With PBEsol, we obtain for TaNb2C3 (tantalum niobium carbide) [P-6m2] a density of electronic states g(E) within roughly 0.4 eV on either side of the Fermi level of 0.424 states/eV per atom.
Calculations on Ba2RuNbO6 (barium ruthenium niobium oxide) [P4/mmm] with PBEsol (remark: doubtful) yield a near-E_F spin polarization of -23.37 %.